Simulation summary

## NaBrF2 [P63/mmc], Cl substituting for Br, 1 in 8
MACE-MPA-0 (machine-learned potential) results
substitution energy: 0.3 eV

## W4MoS10 [R3m, no. 160], As at the S position (site 5 of 10), 1 in 30
PET-MAD-S 1.6+D3(BJ) (machine-learned potential) results
substitution energy: 1.5 eV

## rhombohedral Al4C3 [R-3m, no. 166], Cl at the C position (6-fold site), 1 in 21
r²SCAN results
substitution energy: 4.0 eV

## TiPd2 [I4/mmm, no. 139], In at the Ti position, 1 in 9
MS-PBEl results
remark: doubtful: it includes the strain energy of another functional's geometry
substitution energy: 0.8 eV